Simulation summary

According to r2SCAN on r2SCAN+rVV10 geometries, a surface W atom (bonded to 10 W, and to Al of the adsorbate; level with the adsorbate-free surface's top heavy atom; one of 4 alike) beside the adsorbed product of the step AlMe2* → AlMe* + Me* (earlier: AlMe3 monomer dissociates at its bond to Me) on bare W(110) (coverage 0.88 per nm²) (remark: the product may have lower forms) has an initial-state Bader charge of W (no core hole) of -0.40 e, a Bader atomic charge q(W) in the core-hole final state, hole charge counted of -1.02 e and an initial-state W 4f7/2 CLS range over like atoms (max − min) of 0.32 eV.
According to r2SCAN+rVV10, non-polar orthorhombic (Pbcn) ZrO2 with N on 3.12% of the anion sites and Cl on 3.12% of the anion sites (stress-free, Zr32O60N2Cl2 cell) (remark: not checked against measurements) has a shortest cell edge in the pseudocubic setting of 5.052 angstrom, an intermediate pseudo-cubic cell parameter of 5.226 angstrom and a longest edge of the pseudocubic cell of 5.663 angstrom.
At the harmonic transition-state theory on r2SCAN+rVV10//rev-vdW-DF2 level, the reaction Ru(hfac)2(CO)2* → Ru(CF3C(O)CC(CF3)O)(hfac)(CO)2* + H* on Ru(0001) precovered with 3.8 NH per nm² (1.59 nm² cell, hfac: hexafluoroacetylacetonate) (remark: the same calculation in rev-vdW-DF2 missed its lab check on clean surfaces' barriers; may be too fast, as any rise to the separated fragments isn't counted) shows a log10 k_fwd (s⁻¹) at 200 °C of 5.7, a log10 k_fwd (s⁻¹) at 300 °C of 6.9 and a log10 k_fwd (s⁻¹) at 400 °C of 7.8.
At the TASK on r2SCAN geometries level, Be-substituted GaAlAs2 (P-4m2, 12.5% of the Al sublattice, dopant concentration 1.4×10²¹ cm⁻³) (periodically doped ordered alloy, neutral impurities, r2SCAN cell parameters from before doping, excluding SOC) (remark: not checked against measurements) shows a free-hole density normalized to the dopant density (p/N_dop) of 1.
At the HSE06 level, Pt on Al's site in In3AlAs4 (P-43m) (an ordered alloy) (remark: a charge may not be stable) shows a highest stable charge q of 2 e.
According to r2SCAN, an In atom (bonded to 5 O and 1 H; to 6 O without the defect; 2.23 Å from the defect) at an O vacancy holding one H (charge +1; as H on metal; the missing O was bonded to 1 In, 1 Ga and 2 Zn; nearest metals Zn at 1.8 Å, Zn at 1.9 Å, In at 2.2 Å, Ga at 2.3 Å and Zn at 3.4 Å) in amorphous In-Ga-Zn oxide (In:Ga:Zn = 2:1:3) (remark: such values missed their lab check, which had only other elements; a learned potential made the glass) has a nuclear quadrupole interaction constant C_Q(¹¹⁵In) of 335 MHz and an electric field gradient asymmetry parameter of 0.50.
At the ωB97M-V/SMD//B3LYP-D4 level, H3O⁺-mediated Si–O bond hydrolysis in Si(OH)2F–OSi(OH)3 (SiO2 cluster model) in aqueous solution (microsolvated by 2 extra waters, 1 mol/L etchant, associative route) (remark: this method missed its lab check; in ωB97M-V/SMD it lies below a neighboring minimum, so is no barrier from that side; probably too high, as the hydronium must stay beside the bond) shows a ΔG‡ for Si-O cleavage with H transfer via TS3 measured from the separated reactants at 25 °C of 77.8 kJ/mol.
At the r2SCAN-D4/SMD//B3LYP-D4 level, the SiH2F(SiH3) + HOCl reaction yielding HCl + SiH2F(OSiH3) in water (undissociated species, c = 1 mol/L, pure H2O as implicit solvent only) (remark: checked against only a few measurements) shows a ΔrG(25 °C) of -442.5 kJ/mol.
According to r2SCAN, an O atom (bonded to 3 Ga and 1 Zn; to 2 Ga and 2 Zn without the defect; 2.28 Å from the defect) at an O vacancy (charge +2; the missing O was bonded to 2 Ga and 1 Zn; nearest metals Ga at 2.0 Å, Ga at 2.1 Å, Zn at 2.1 Å, Ga at 2.2 Å and Ga at 3.2 Å) in a-Ga-Zn-O (cation ratio Ga:Zn = 1:1) (remark: such values missed their lab check; a learned potential made the glass; includes a lasting rearrangement of the glass; the sign means little, as η is near 1) has a C_Q(¹⁷O) of -3.30 MHz and an electric field gradient asymmetry parameter of 0.99.
According to r2SCAN+rVV10 with spin–orbit coupling, chromium substituting for molybdenum next to one hydrogen adatom in free-standing monolayer 2H-MoSe2 (remark: the same atoms are lower as another defect; such values missed their lab check) has a (+/0) thermodynamic transition level above the valence band edge of -0.07 eV, a donor ionization energy (+/0) of 1.53 eV, a vacuum-aligned ε(+1/0) of -5.55 eV, an acceptor ionization energy (0/-) of 1.25 eV, a (0/-) thermodynamic transition level below the conduction band edge of 0.21 eV and a vacuum-aligned ε(0/-1) of -4.23 eV.
At the optB88-vdW//rev-vdW-DF2 level, the step ZrF4* + AlCl2* → AlCl2F* + ZrF3* on ZrAl3(110) (D0_23 structure, Al-terminated) (remark: the same calculation in rev-vdW-DF2 missed its lab check) shows a transition-state energy relative to the separately adsorbed reactants of 0.68 eV.
According to r2SCAN+rVV10, HBr on bare Ge(111)-(2×2) featuring adatoms and rest atoms (molecularly adsorbed at 0.60 per nm²) (remark: this method missed its lab check; at best metastable, as a reacted form is lower in r2SCAN+rVV10) has an E_slab+ads − E_slab − E_ads,free of -0.36 eV.
According to ωB97M-V/SMD//B3LYP-D4, low-k OSG Si-C scission by F⁻(aq) with NH4⁺(aq) (cluster model Si(OSiH3)(OH)2-CH3) (1 M pre-complexed etchant, +3 explicit H2O, associative route) (remark: this method missed its lab check; the change with temperature is unreliable) has a Gibbs free energy of activation ΔG‡ at 80 °C for the greatest climb from the reactants or any previously reached minimum of 175.2 kJ/mol and a log10 of the per-bond transition state theory rate in s⁻¹ at 80 °C with 1 M preformed etchant complex of -13.0.
At the HSE06 level, a C antisite on the Si site complexed with Mg on the Si site (CSi–MgSi) in 4H-carborundum (4H polytype, charge 0, spin 1, on the hexagonal site of Si and the quasi-cubic site of Si, about C1 symmetry, nucleus: Mg with 4 C at 2.09 to 2.21 Å, part of the defect, 3.12 Å from the atom with the most spin) (remark: the ground state is unsure) shows a ²⁵Mg nuclear quadrupole coupling constant of -10.2 MHz, an asymmetry parameter η of 0.72, a net spin within the atom's Voronoi cell of 0.052 electrons, a s-orbital spin population in the atom's PAW sphere of -0.004 electrons, a Np↑ − Np↓ in the atom's PAW sphere of 0.017 electrons and a d-orbital spin population in the atom's PAW sphere of 0.007 electrons.
According to r2SCAN, C on the O site complexed with Sr on the Zr site (CO–SrZr) in monoclinic zirconium(IV) oxide (P2_1/c) (charge-state-specific ground-state geometry) (remark: the supercell may bias an open shell's anisotropy; not checked against measurements) has a formation energy shift per percent of tensile biaxial (001) strain, q = -1, at EF = EV of -381 meV/% and a formation energy change per unit tensile strain under [100] uniaxial stress, q = -1, EF at the valence band maximum of -185 meV/%.
At the r2SCAN level, a N antisite on the B site complexed with a N antisite on the B site (NB–NB) in h-boron nitride (at the experimental lattice parameters, charge state 0) shows a Bader atomic charge at a single N site (distance to defect centre: 0.9 Å) of -0.75 e, a mean Bader charge per atom for 2 N atoms lying 1.2 Å from the defect center of -0.01 e, a mean Bader charge per atom for 2 N atoms lying 1.9 Å from the defect center of -1.48 e, a mean Bader charge per atom for 2 B atoms lying 2.2 Å from the defect center of 2.21 e, a mean Bader charge per atom for 2 N atoms lying 2.6 Å from the defect center of -1.47 e and a Bader atomic charge at a single N site (distance to defect centre: 3.1 Å) of -2.22 e.
According to HSE06 on r2SCAN+rVV10 geometries, polar orthorhombic (Pca21) Hf0.5Zr0.5O2 (epitaxially strained to the (011) plane of the polar phase at -1% biaxial strain, in its own lowest-energy orientation, single Hf16Zr16O64 SQS) (remark: not checked against measurements) has an energy above the polar Pca2_1 film of 0.0 meV per formula unit.
At the HSE06 level, defect complex V_O + 2 H near the heterointerface of an amorphous HfO2 film on amorphous Al2O3 (z = 0.1 Å into amorphous Al2O3, with z = 0 at interface 1) (remark: one site in one model; a lower structure may be missing; includes a wider rearrangement of the stack; not checked against measurements) shows a binding energy of 2 H relative to free atoms (positive = bound), in charge state +2 before and after of 4.28 eV.
At the CCSD(T)//ωB97X-D3(BJ) level, the bimolecular oxidative-addition reaction between Ni(CO)3(g) and SiHCl3(g) producing NiH(SiCl3)(CO)3(g) (remark: the same calculation in ωB97M-V missed its lab check on transition metals' reaction enthalpies; the bond is only partly broken in the product) shows a molar reaction enthalpy ΔrH at T = 298 K of -49.4 kJ/mol.
According to harmonic transition-state theory on RPBE//rev-vdW-DF2, the reaction Rh(EtCp)(chd)* → Rh(chd)* + (EtCp)* on Rh(111) precovered with 5.7 NH per nm² (1.57 nm² cell, chd: 1,3-cyclohexadiene) (remark: DFT didn't follow the whole path; may be too fast, as any rise to the separated fragments isn't counted; the reactant is unbound in this method, so this means little) has a log10 k_fwd (s⁻¹) at 200 °C of -15.2, a log10 k_fwd (s⁻¹) at 300 °C of -10.3 and a log10 k_fwd (s⁻¹) at 400 °C of -6.8.
According to PBEsol, randomly distributed Ar_Ta substitutional defects in elemental tantalum (Im-3m) (3.0 defects per 100 lattice sites) (remark: many defects may have changed form on relaxing) has an rms displacement u_rms of atoms from their lattice sites of 0.13 angstrom and a largest principal lattice strain in any cell vs. the perfect crystal at the same volume (±2 points) of 0.4 %.
At the harmonic transition-state theory on r2SCAN+rVV10//rev-vdW-DF2 level, the reaction SiF3CH3* → SiF2CH3* + F* on Si/Ti-terminated Ti5Si3(0001) (remark: the same calculation in rev-vdW-DF2 missed its lab check on barriers; run without spin, with rev-vdW-DF2's change with spin added; the program warned about an electronic state) shows a log10 k_fwd (s⁻¹) at 200 °C of 11.8, a log10 k_fwd (s⁻¹) at 300 °C of 12.0, a log10 k_fwd (s⁻¹) at 400 °C of 12.1, a log10(k_rev/s⁻¹) at 300 °C, per site at unit coverages of -2.0 and a log10 γ at 300 °C, γ = reaction probability per gas-surface collision of 0.0.
At the r2SCAN molecular dynamics level, one impact of a neutral 50 eV Ar atom on clean Si(100)-p(2×2) (buckled dimers) + 13.5 F/nm² (θi = 0°, aimed at a spot 0.1 Å from the highest-lying Si atom, trajectory line 1.30 Å from F lying 0.8 Å above the top and 1.50 Å from F lying 0.6 Å above the top, T = 0 K, evaluated at the force maximum on the projectile) (remark: the slab is thin for this impact; one trajectory, not a mean) shows an instantaneous penetration depth of the projectile from the topmost host atom (negative above it) of -1.21 angstrom.
At the r2SCAN level, NaCl (Fm-3m) (in tension along [110], other stresses relaxed) shows a tensile stress (true) at 1% extension of 0.38 GPa, a tensile stress (true) at 2.5% extension of 0.93 GPa, a tensile stress (true) at 5% extension of 1.76 GPa, a tensile stress (true) at 7.5% extension of 2.56 GPa, a tensile stress (true) at 10% extension of 3.24 GPa and a tensile stress (true) at 12.5% extension of 3.83 GPa.
According to DD-r2SCAN, Zn on Ga's site next to a vacancy of Ga in InGaZnO4 (P2/m) (with its cations ordered, net spin 1 μB at charge -1 and 0 μB at charge -2) (remark: one charge is never the lowest (negative U); the spin is unsure; the pair isn't bound at some charges; one vibration describes it poorly; from an extrapolated curve; such barriers missed their lab check, and real ones can be far lower) has a classical h⁺ capture barrier (CCD curve crossing, q_initial = -2) of 0.36 eV.
At the PBEsol on r2SCAN geometries level, vacancy-assisted Ga migration in rhodium aluminide (Pm-3m) (substitutional on the Al site, paired with V_Al) (remark: the same calculation in r2SCAN missed its lab check) shows an extrinsic diffusion activation energy (fixed vacancy concentration) of 2.04 eV.
According to DD-PBE0 on HSE06 geometries, Ir on the Sn site (IrSn) in rutile tin(IV) oxide (P4_2/mnm) (charge +2, spin 1/2, about D2h symmetry, nucleus: O with 3 Sn at 2.05 to 2.08 Å, 3.8 Å from the atom with the most spin, mean of 4 alike) has an isotropic part of the ¹⁷O hyperfine tensor of -2.74 MHz, an A_dip(¹⁷O) (A∥ = A_iso + 2A_dip) of -1.22 MHz, a ¹⁷O nuclear quadrupole coupling e²Qq/h of 6.71 MHz and a net spin within the atom's Voronoi cell of 0.006 electrons.
At the HSE06 on r2SCAN geometries level, an In atom (bonded to 6 O at 2.15 to 2.41 Å) in amorphous multicomponent oxide with In, Ga and Zn cations in a mole ratio of 3:1:1 (pristine structure from quench run 7) (remark: such values missed their lab check, which had only other elements; a learned potential made the glass) shows a nuclear quadrupole interaction constant C_Q(¹¹⁵In) of 199 MHz.
According to ωB97M-V without VV10//ωB97X-D3(BJ), gaseous Nb(tBu)F4 (name: (tert-butyl)tetrafluoroniobium) has a net dipole moment of 2.94 D.
According to RPBE//rev-vdW-DF2, CH3OH* → CH2OH* + H* on EtCp-precovered Ir(111) (1.9 EtCp/nm²) (slab cell with a surface area of 1.61 nm²) (remark: not checked against measurements) has a ΔE_rxn (species adsorbed separately) of -0.40 eV.
According to r2SCAN+rVV10, SiH2I2 adsorbed at the bare (110) facet of In0.5Ga0.5As (molecularly adsorbed at 0.69 per nm²) (remark: this method missed its lab check; the alloy is an ordered stand-in; at best metastable, as a reacted form is lower in r2SCAN+rVV10) has an E_slab+ads − E_slab − E_ads,free of -0.85 eV.
According to RPBE + harmonic transition-state theory on rescaled r2SCAN geometries and vibrations, interstitial H diffusion in Ta5N6 (P6_3/mcm) (parallel to [001] (direction of maximum diffusivity), quantum tunneling not included) (remark: not checked against measurements; the real crystal is probably full of vacancies, unlike this ideal one; most of the impurity would be trapped at vacancies, so a measured diffusivity would be lower) has a log10 of the diffusion coefficient in m²/s at 100 °C of -24.5, a log10 of the diffusion coefficient in m²/s at 400 °C of -16.2, a log10 of the diffusion coefficient in m²/s at 800 °C of -12.2, an Arrhenius activation energy Ea of diffusion at 400 °C of 1.40 eV and a base-10 logarithm of the Arrhenius prefactor for diffusion in m²/s at 400 °C of -5.7.